DFT results

## tetragonal TaPt8 (space group I4/mmm, #139)
PET-OMat-S (machine-learned potential) results
formation energy per atom: -0.43 eV per atom

## AgHg2InSe4 (space group Ama2)
r²SCAN results
formation energy per atom: -0.38 eV per atom

## cubic Nb4SbSe8 (space group F-43m, #216)
r²SCAN results
formation energy per atom: -0.81 eV per atom

## Ba2Cu3O5 (space group Cmmm)
r²SCAN results
formation energy per atom: -1.59 eV per atom

## trigonal KAsSeO6 (space group P312, #149)
HSE06 results
formation energy per atom: -1.13 eV per atom

## tetragonal CaTiIr2Ge (space group I-4m2, #119)
r2SCAN+D3(BJ)+SOC results
formation energy per atom: -0.74 eV per atom

## monoclinic Zr2O2TeS (space group Cm, #8)
MS-PBEl results
remark: doubtful: it includes the strain energy of another functional's geometry
formation energy per atom: -2.14 eV per atom

## Hf2B3 (space group Cmcm)
HSE06 results
remark: doubtful: it includes the strain energy of another functional's geometry
formation energy per atom: -0.96 eV per atom

## Ti2GaC MAX phase (space group P63/mmc)
HSE06 results
remark: doubtful: it includes the strain energy of another functional's geometry
formation energy per atom: -0.90 eV per atom

## tetragonal ThAu2Si2 (space group I4/mmm, #139)
PET-OMat-S (machine-learned potential) results
formation energy per atom: -0.57 eV per atom

## cubic YPo (space group Fm-3m, #225)
PBEsol results
formation energy per atom: -0.99 eV per atom

## Li3AcAsP (space group C2/m)
r²SCAN results
formation energy per atom: -1.14 eV per atom

## monoclinic CsAuSe2S (space group C2/c, #15)
PBEsol results
formation energy per atom: -0.46 eV per atom

## trigonal Ba3Mg4Zn2Sb6 (space group P31m, #157)
PET-OMat-S (machine-learned potential) results
formation energy per atom: -0.66 eV per atom

## FeCo3B2 (space group Fmm2)
r²SCAN results
formation energy per atom: -0.23 eV per atom

## Al2SiTe (space group I-42d)
HSE06 results
formation energy per atom: -0.22 eV per atom

## tetragonal HfPdNi (space group I4mm, #107)
PBEsol results
formation energy per atom: -0.61 eV per atom

## rhombohedral Au2Sn3 (space group R-3c, #167)
r²SCAN results
formation energy per atom: -0.06 eV per atom

## cubic Bi5Se8 (space group F-43m, #216)
OFR2 results
remark: doubtful: it includes the strain energy of another functional's geometry
formation energy per atom: -0.29 eV per atom

## LuCuIn (space group P-62m)
MACE-MPA-0 (machine-learned potential) results
formation energy per atom: -0.40 eV per atom

## Fe2Pt5Ni3 (space group P4/mmm)
PBEsol results
formation energy per atom: -0.14 eV per atom

## orthorhombic Ca2BiSbO7 (space group Imma, #74)
PBEsol results
formation energy per atom: -2.01 eV per atom

## monoclinic ordered W0.5Mo0.5O3 (space group Pm, #6), two-dimensional (2D) nanosheet, 1L nanosheet
r2SCAN+rVV10 results
formation energy per atom: -2.14 eV per atom

## rhombohedral Ta3Mo4 (space group R-3m, #166)
N12 results
remark: doubtful: it includes the strain energy of another functional's geometry
formation energy per atom: -0.19 eV per atom